Rb2Pt3US6 (space group Fmmm) by r2SCAN → formation energy -1.17 eV/atom
RbTbSe2 (space group R-3m) by r2SCAN+rVV10 → mean Bader charge (Rb) 0.79 e, mean Bader charge (Tb) 1.90 e, mean Bader charge (Se) -1.34 e